First-principles data

[LDA] HfZnN2 [P3m1]: incompressibility = 214 GPa
[PET-MAD-S 1.6 (machine-learned potential)] SnAu2SrBa [Imm2], Imm2 order with 47% unlike pairs: ΔE_f = -0.80 eV/atom
[PBEsol] Ti2ZrHfAs2 [Cmcm]: incompressibility = 152 GPa
[r2SCAN] Al4Ga3Ba2Ge [P-4m2]: N(E) within ~0.2 eV of E_F = 0.200 states/eV per atom